Simulation summary

tetragonal Cu2GaAlSe4 in #82 by PET-OMAD-S (machine-learned potential) => volume per atom 21.4 A^3/atom